DFT results

compound, functional, remark, "log10 of the first-order rate coefficient at the high-pressure limit, in s⁻¹, at 200 °C", "log10 of the first-order rate coefficient at the high-pressure limit, in s⁻¹, at 300 °C", "log10 of the first-order rate coefficient at the high-pressure limit, in s⁻¹, at 400 °C"
gas-phase reaction Se(OiPr)2 → SeH(OiPr) + Me2CO, transition-state theory on CCSD(T)//PBE0-D3(BJ), not checked against measurements, -12.1, -7.6, -4.5
gas-phase reaction InCl2(OEt) → InHCl2 + MeCHO, transition-state theory on r2SCAN-D4//PBE0-D3(BJ), not checked against measurements, 1.0, 3.2, 4.7
the gas-phase reaction Hf(MeCp)(OiPr)3 → Hf(MeCp)H(OiPr)2 + Me2CO, transition-state theory on r2SCAN-D4//PBE0-D3(BJ), not checked against measurements; the saddle lies below the separated products, -8.8, -5.0, -2.4
gas-phase reaction W(OEt)5 → W(OH)(OEt)4 + C2H4, transition-state theory on ωB97M(2)//ωB97M-V, not checked against measurements, -12.9, -8.3, -5.0
gas-phase reaction Ta(NtBu)Et3 → Ta(NtBu)HEt2 + C2H4, transition-state theory on CCSD(T)//PBE0-D3(BJ), not checked against measurements; the saddle lies below the separated products, -0.6, 1.8, 3.4
gas-phase reaction GaH2(NEtMe) → GaH + HNEtMe, transition-state theory on CCSD(T)//PBE0-D3(BJ), not checked against measurements, -13.6, -8.9, -5.6
the gas-phase reaction ZnMe(vinyl) → ZnHMe + C2H2, transition-state theory on CCSD(T)//PBE0-D3(BJ), not checked against measurements, -13.3, -8.6, -5.3
gas-phase reaction AlH2(OiPr) → AlH + iPrOH, transition-state theory on ωB97M-V//PBE0-D3(BJ), not checked against measurements, -19.3, -13.5, -9.5
gas-phase reaction B(vinyl)Cl2 → BHCl2 + C2H2, transition-state theory on r2SCAN-D4//PBE0-D3(BJ), not checked against measurements, -14.5, -9.7, -6.2
gas-phase reaction Ta(NEt)(OtBu)3 → Ta(NEt)(OH)(OtBu)2 + Me2C=CH2, transition-state theory on ωB97M(2)//PBE0-D3(BJ), not checked against measurements, -12.9, -8.2, -4.9
the gas-phase reaction ZnCl(O2CH) → ZnHCl + CO2, transition-state theory on CCSD(T)//PBE0-D3(BJ), not checked against measurements, -4.0, -0.9, 1.3
gas-phase reaction Li(OEt) → Li(OH) + C2H4, transition-state theory on PBE0-D3(BJ), not checked against measurements, -13.0, -8.3, -5.1
gas-phase reaction TiCp2HMe → TiCp2 + CH4, transition-state theory on PBE0-D3(BJ), not checked against measurements; the products need a change of spin, 6.4, 7.5, 8.3
gas-phase reaction Pb(OMe)4 → PbH(OMe)3 + HCHO, transition-state theory on r2SCAN-D4//PBE0-D3(BJ), not checked against measurements, -4.9, -1.7, 0.6
gas-phase reaction BH2(NEtMe) → BH2(NHMe) + C2H4, transition-state theory on ωB97M(2)//PBE0-D3(BJ), not checked against measurements, -27.2, -19.9, -14.8
gas-phase reaction Si(NiPr2)(OMe)3 → SiH(OMe)3 + iPrN=CMe2, transition-state theory on ωB97M(2)//PBE0-D3(BJ), not checked against measurements, -19.7, -14.0, -10.0
gas-phase reaction GeMe3Et → GeHMe3 + C2H4, transition-state theory on CCSD(T)//PBE0-D3(BJ), not checked against measurements, -31.5, -23.7, -18.2
the gas-phase reaction ZrCl3(NHEt) → ZrHCl3 + HN=CHMe, transition-state theory on CCSD(T)//PBE0-D3(BJ), not checked against measurements; the saddle lies below the separated products, -6.2, -2.4, -0.1
gas-phase reaction SiF3(NHEt) → SiHF3 + HN=CHMe, transition-state theory on r2SCAN-D4//PBE0-D3(BJ), not checked against measurements, -19.1, -13.5, -9.6
gas-phase reaction BMe2(nPr) → BHMe2 + propene, transition-state theory on ωB97M(2)//ωB97M-V, not checked against measurements, -2.9, -0.2, 1.7
gas-phase reaction TiCl3(OEt) → TiHCl3 + MeCHO, transition-state theory on PBE0-D3(BJ), not checked against measurements; the saddle lies below the separated products, -12.7, -8.1, -4.8
the gas-phase reaction SiEtF3 → SiHF3 + C2H4, transition-state theory on r2SCAN-D4//PBE0-D3(BJ), not checked against measurements, -25.1, -18.4, -13.8
gas-phase reaction Sn(NEt2)2 → Sn(NHEt)(NEt2) + C2H4, transition-state theory on PBE0-D3(BJ), not checked against measurements, -14.2, -9.3, -5.9
gas-phase reaction GeH3(NiPr2) → GeH3(NHiPr) + propene, transition-state theory on ωB97M-V//PBE0-D3(BJ), not checked against measurements, -16.6, -11.3, -7.6
gas-phase reaction GaH2(iPr) → GaH + C3H8, transition-state theory on PBE0-D3(BJ), not checked against measurements, -10.4, -6.3, -3.4
gas-phase reaction InH2(nPr) → InH + C3H8, transition-state theory on CCSD(T)//PBE0-D3(BJ), not checked against measurements, -9.6, -5.6, -2.9
the gas-phase reaction Sn(OMe)4 → SnH(OMe)3 + HCHO, transition-state theory on PBE0-D3(BJ), not checked against measurements, -9.6, -5.6, -2.7
gas-phase reaction BMe2(NHiPr) → BMe2(NH2) + propene, transition-state theory on ωB97M-V//PBE0-D3(BJ), not checked against measurements, -24.9, -18.1, -13.3
gas-phase reaction Ga(NHtBu)3 → Ga(NH2)(NHtBu)2 + Me2C=CH2, transition-state theory on r2SCAN-D4//PBE0-D3(BJ), not checked against measurements, -15.7, -10.7, -7.1
gas-phase reaction Sn(NMe2)4 → SnH(NMe2)3 + MeN=CH2, transition-state theory on ωB97M(2)//PBE0-D3(BJ), not checked against measurements, -12.2, -7.6, -4.3
gas-phase reaction In(NEt2)3 → In(NHEt)(NEt2)2 + C2H4, transition-state theory on PBE0-D3(BJ), not checked against measurements, -13.7, -8.9, -5.6
gas-phase reaction ZnMe(OiPr) → ZnMe(OH) + propene, transition-state theory on CCSD(T)//PBE0-D3(BJ), not checked against measurements, -14.8, -9.7, -6.1